Within HSE06 + transition-state theory with a kT/h prefactor, oxygen vacancy (V_O) close to the interface between amorphous La2O3 and amorphous SiO2 (1.8 Å into the amorphous La2O3 from interface 1, total charge 0, reaction: the O vacancy + H2 → 2 H on its cations) (remark: one path at one site in one model; the products have a lower arrangement; a lower spin state wasn't relaxed; not checked against measurements) is found to have a log10 of the zero-point-corrected reverse rate per second (at 125 °C) of -22.5 and a log10 of the zero-point-corrected reverse rate per second (at 400 °C) of -7.8.

oxygen vacancy (V_O) close to the interface between amorphous HfO2 and amorphous InGaZnO4 (5.7 Å into the amorphous HfO2 from interface 1, total charge +2, reaction: H in the O vacancy + H on a nearby anion → the vacancy + H2) was studied in r2SCAN + transition-state theory with a kT/h prefactor (remark: one path at one site in one model; the products have a lower arrangement; not checked against measurements), where its log10 of the zero-point-corrected reverse rate per second (at 125 °C) equals 9.9 and its log10 of the zero-point-corrected reverse rate per second (at 400 °C) equals 11.3.

a Ga dangling bond (backed by three N) near the interface of Al2SiO5 on GaN(0001) (0.9 Å into the GaN from interface 1, the Ga face, (0001), of GaN against Al2SiO5, total charge +1, reaction: Ga-H + H on an anion → bare Ga + H2) was studied in HISS + transition-state theory with a kT/h prefactor (remark: one path at one site in one model; not checked against measurements), where its log10 of the zero-point-corrected reverse rate per second (at 125 °C) equals 10.4 and its log10 of the zero-point-corrected reverse rate per second (at 400 °C) equals 11.6.

A Si dangling bond (backed by three Si, a model of the Pb1 centre) near the interface of Si(001)/SiO2 interface (0.6 Å into the Si from interface 2, total charge 0, reaction: Si-H + H2O → Si-OH + H2) was studied in RPBE + transition-state theory with a kT/h prefactor (remark: one path at one site in one model; the products have a lower arrangement; not checked against measurements), where its log10 of the zero-point-corrected reverse rate per second (at 125 °C) equals -5.1 and its log10 of the zero-point-corrected reverse rate per second (at 400 °C) equals 2.5.

oxygen vacancy (V_O) close to the interface between amorphous HfO2 and amorphous InGaZn4O7 (0.6 Å into the amorphous InGaZn4O7 from interface 1, total charge 0, reaction: the O vacancy + H2 → 2 H on its cations) was studied in r2SCAN + transition-state theory with a kT/h prefactor (remark: one path at one site in one model; the H2 is bound to the site; the products have a lower arrangement; not checked against measurements), where its log10 of the zero-point-corrected reverse rate per second (at 125 °C) equals -3.6 and its log10 of the zero-point-corrected reverse rate per second (at 400 °C) equals 3.4.

Within HSE06 + transition-state theory with a kT/h prefactor, a near-interface Ge dangling bond with two Si and one Ge back-bonds at SiO2 on strain-relaxed Si0.75Ge0.25(001) (1.4 Å into the Si0.75Ge0.25 from interface 1, total charge 0, reaction: Ge• + H2 → Ge-H + H) (remark: one path at one site in one model; the released atom ends up bonded, not free; an end point may not be fully relaxed; this method missed its lab check) is found to have a log10 of the zero-point-corrected reverse rate per second (at 125 °C) of 3.7 and a log10 of the zero-point-corrected reverse rate per second (at 400 °C) of 7.7.

Within HSE06 + transition-state theory with a kT/h prefactor, near-interface V_O, monoclinic HfO2(001) on amorphous SiO2 (2.2 Å into the amorphous SiO2 from interface 1, total charge 0, reaction: among the atoms of Si-Si + a free H atom, a step that breaks Si-Si and Si-O and forms Si-H) (remark: one path at one site in one model; a more direct path may be much lower; not checked against measurements) is found to have a log10 of the zero-point-corrected reverse rate per second (at 125 °C) of -0.9 and a log10 of the zero-point-corrected reverse rate per second (at 400 °C) of 5.0.

Within HISS + transition-state theory with a kT/h prefactor, regular O site near the interface between amorphous In2O3 and amorphous HfO2 on top of it (2.6 Å into the amorphous In2O3 from interface 2, total charge +1, reaction: O-H → H on another O, sought towards the channel's middle) (remark: one path at one site in one model; an end point may not be fully relaxed; may include a change elsewhere in the stack; the end differs between HSE06 and r2SCAN; not checked against measurements) is found to have a log10 of the zero-point-corrected reverse rate per second (at 125 °C) of 5.0 and a log10 of the zero-point-corrected reverse rate per second (at 400 °C) of 8.4.

an As dangling bond (backed by one As, one Ga and one In) near the interface of Al2O3 on As-terminated In0.5Ga0.5As(001) (1.4 Å into the In0.5Ga0.5As from interface 2, the lower As-terminated (001) face of In0.5Ga0.5As against Al2O3, total charge 0, reaction: among the atoms of As• + H2O, a step that breaks O-H and forms As-H) was studied in HISS + transition-state theory with a kT/h prefactor (remark: one path at one site in one model; a more direct path may be much lower; not checked against measurements), where its log10 of the zero-point-corrected reverse rate per second (at 125 °C) equals 8.8 and its log10 of the zero-point-corrected reverse rate per second (at 400 °C) equals 10.7.

Within r2SCAN + transition-state theory with a kT/h prefactor, an O vacancy near the interface of amorphous HfO2 on amorphous In3GaZn2O8 (2.9 Å into the amorphous In3GaZn2O8 from interface 1, total charge +1, reaction: H in the O vacancy → the vacancy + H on a nearby anion) (remark: one path at one site in one model; the products have a lower arrangement; not checked against measurements) is found to have a log10 of the zero-point-corrected reverse rate per second (at 125 °C) of 5.5 and a log10 of the zero-point-corrected reverse rate per second (at 400 °C) of 8.7.

Within r2SCAN + transition-state theory with a kT/h prefactor, a Si DB backed by three N atoms near the interface of Si3N4 with the polar faces of GaN (5.1 Å into the amorphous Si3N4 from interface 2, the N face, (000-1), of GaN against Si3N4, total charge 0, reaction: Si• + HF → Si-F + H) (remark: one path at one site in one model; a higher saddle may be missing; more than one step, with one saddle converged; not checked against measurements) is found to have a log10 of the zero-point-corrected reverse rate per second (at 125 °C) of 6.4 and a log10 of the zero-point-corrected reverse rate per second (at 400 °C) of 9.3.

Within HISS + transition-state theory with a kT/h prefactor, a Si dangling bond (backed by one Ge, one O and one Si) near the interface of HfO2/SiO2 on Si0.5Ge0.5(001) strained to Si (0.7 Å into the Si0.5Ge0.5 from interface 1, the upper (001) face of Si0.5Ge0.5 against SiO2, total charge 0, reaction: Si• + H2O → Si-OH + H) (remark: one path at one site in one model; the released atom ends up bonded, not free; the products have a lower arrangement; not checked against measurements) is found to have a log10 of the zero-point-corrected reverse rate per second (at 125 °C) of 0.7 and a log10 of the zero-point-corrected reverse rate per second (at 400 °C) of 5.9.

a Ga dangling bond (backed by three N) near the interface of SiO2 on the polar faces of GaN (0.7 Å into the GaN from interface 1, the Ga face, (0001), of GaN against SiO2, total charge 0, reaction: Ga• + H2 → Ga-H + H) was studied in HISS + transition-state theory with a kT/h prefactor (remark: one path at one site in one model; the released atom ends up bonded, not free; more than one step, with one saddle converged; not checked against measurements), where its log10 of the zero-point-corrected reverse rate per second (at 125 °C) equals 5.2 and its log10 of the zero-point-corrected reverse rate per second (at 400 °C) equals 8.6.

an O vacancy near the interface of Al2O3 on Al0.25Ga0.75N(0001) (0.8 Å into the amorphous Al2O3 from interface 1, the Ga face, (0001), of Al0.25Ga0.75N against Al2O3, total charge 0, reaction: the O vacancy + H2 → 2 H on its cations) was studied in r2SCAN + transition-state theory with a kT/h prefactor (remark: one path at one site in one model; an end point may not be fully relaxed; more than one step, with one saddle converged; the path dips below its end; the products have a lower arrangement; not checked against measurements), where its log10 of the zero-point-corrected reverse rate per second (at 125 °C) equals 3.2 and its log10 of the zero-point-corrected reverse rate per second (at 400 °C) equals 7.4.

a Si dangling bond backed by two C and one N near the nitrided SiO2/4H-SiC(11-20) interface (0.6 Å into the 4H-SiC from interface 1, total charge 0, reaction: Si• + HCl → Si-Cl + H) was studied in r2SCAN + transition-state theory with a kT/h prefactor (remark: one path at one site in one model; the products have a lower arrangement; not checked against measurements), where its log10 of the zero-point-corrected reverse rate per second (at 125 °C) equals 6.2 and its log10 of the zero-point-corrected reverse rate per second (at 400 °C) equals 9.2.

Within r2SCAN + transition-state theory with a kT/h prefactor, silicon dangling bond with two Si neighbors and one O neighbor, near the interface between Si(001) and HfSiO4 (0.6 Å into the Si from interface 2, the lower (001) face of Si against HfSiO4, total charge 0, reaction: Si-H → bare Si + H in a nearby bond) (remark: one path at one site in one model; the products have a lower arrangement; the same calculation in HSE06 missed its lab check) is found to have a log10 of the zero-point-corrected reverse rate per second (at 125 °C) of 7.0 and a log10 of the zero-point-corrected reverse rate per second (at 400 °C) of 9.6.

Within r2SCAN + transition-state theory with a kT/h prefactor, a Si dangling bond (backed by three Si, a model of the Pb1 centre) near the interface of Si4O5N2 on Si(001) (1.0 Å into the Si from interface 2, total charge -1, reaction: Si-H → bare Si + H in a nearby bond) (remark: one path at one site in one model; the products have a lower arrangement; a carrier stays in the bands, so the reacting atoms have another charge; the same calculation in HSE06 missed its lab check) is found to have a log10 of the zero-point-corrected reverse rate per second (at 125 °C) of 9.3 and a log10 of the zero-point-corrected reverse rate per second (at 400 °C) of 11.0.

a Ga dangling bond with two As and one O back-bond near the Al2O3/Ga-terminated GaAs(001) interface (0.8 Å into the GaAs from interface 1, the upper cation-terminated (001) face of GaAs against Al2O3, total charge +1, reaction: Ga-H + H in a bond of the channel → bare Ga + H2) was studied in r2SCAN + transition-state theory with a kT/h prefactor (remark: one path at one site in one model; the bonds that change differ from those named; not checked against measurements), where its log10 of the zero-point-corrected reverse rate per second (at 125 °C) equals 1.5 and its log10 of the zero-point-corrected reverse rate per second (at 400 °C) equals 6.4.

Within HISS + transition-state theory with a kT/h prefactor, oxygen vacancy (V_O) close to the interface between amorphous Al2O3 and amorphous InGaZnO4 (0.6 Å into the amorphous Al2O3 from interface 1, total charge 0, reaction: the O vacancy + H2 → 2 H on its cations) (remark: one path at one site in one model; an end point may not be fully relaxed; may include a change elsewhere in the stack; its electrons have left the vacancy; not checked against measurements) is found to have a log10 of the zero-point-corrected reverse rate per second (at 125 °C) of 2.7 and a log10 of the zero-point-corrected reverse rate per second (at 400 °C) of 7.1.

oxygen vacancy (V_O) close to the interface between amorphous Al2O3 and amorphous In3GaZn2O8 (6.7 Å into the amorphous In3GaZn2O8 from interface 2, total charge +2, reaction: H in the O vacancy + H on a nearby anion → the vacancy + H2) was studied in HISS + transition-state theory with a kT/h prefactor (remark: one path at one site in one model; an end point may not be fully relaxed; the end differs between HSE06 and r2SCAN; not checked against measurements), where its log10 of the zero-point-corrected reverse rate per second (at 125 °C) equals 6.2 and its log10 of the zero-point-corrected reverse rate per second (at 400 °C) equals 9.2.

Within HSE06 + transition-state theory with a kT/h prefactor, an O vacancy near the HfO2/SiO2/Si0.75Ge0.25(001) interface (Si0.75Ge0.25 strained to Si) (0.7 Å into the amorphous SiO2 from interface 1, the upper (001) face of Si0.75Ge0.25 against SiO2, total charge +1, reaction: among the atoms of Si-H-Si, a step that breaks Si-H and forms Si-Si and O-H) (remark: one path at one site in one model; a more direct path may be much lower; the products have a lower arrangement; not checked against measurements) is found to have a log10 of the zero-point-corrected reverse rate per second (at 125 °C) of -2.8 and a log10 of the zero-point-corrected reverse rate per second (at 400 °C) of 3.8.

germanium dangling bond with two Ge neighbors and one O neighbor, near the interface between Ge(001) and GeO2 (0.9 Å into the Ge from interface 1, total charge 0, reaction: Ge-H + H′2 → Ge-H′ + HH′) was studied in r2SCAN+rVV10 + transition-state theory with a kT/h prefactor (remark: one path at one site in one model; an end point may not be fully relaxed; more than one step, with one saddle converged; the path dips below its end; not checked against measurements), where its log10 of the zero-point-corrected reverse rate per second (at 125 °C) equals -20.1 and its log10 of the zero-point-corrected reverse rate per second (at 400 °C) equals -6.4.

Within HISS + transition-state theory with a kT/h prefactor, oxygen vacancy (V_O) close to the interface between amorphous Al2O3 and amorphous InGa3Zn2O8 (1.3 Å into the amorphous Al2O3 from interface 2, total charge +2, reaction: H in the O vacancy + H on a nearby anion → the vacancy + H2) (remark: one path at one site in one model; not checked against measurements) is found to have a log10 of the zero-point-corrected reverse rate per second (at 125 °C) of 6.6 and a log10 of the zero-point-corrected reverse rate per second (at 400 °C) of 9.4.

near-interfacial V_O in model 2 of an amorphous SiO2/InGaZnO4 bilayer, both layers amorphous (0.4 Å into the amorphous SiO2 from interface 1, total charge +1, reaction: H in the O vacancy → the vacancy + H on a nearby anion) was studied in r2SCAN + transition-state theory with a kT/h prefactor (remark: one path at one site in one model; may include a change elsewhere in the stack; the products have a lower arrangement; not checked against measurements), where its log10 of the zero-point-corrected reverse rate per second (at 125 °C) equals 3.6 and its log10 of the zero-point-corrected reverse rate per second (at 400 °C) equals 7.7.